Simulation summary

Task: estimate the DFT-PBEsol result for GeIrPt3Si3 [R3] (at 4.5 GPa).
Answer: volume per atom 14.3 Å³ per atom

Task: estimate the DFT-PBE result for In2LaNi [Cmcm].
Answer: volume per atom 23.6 Å³ per atom

Q: What does DFT-PBE give for HfMg2O8Sn2 [C2/m]?
A: The volume per atom is 13.0 Å³ per atom.

Q: What does DFT (LDA) give for Si2CGe [P-4m2] (+1% biaxial strain in the (001) plane)?
A: The volume per atom is 14.7 Å³ per atom.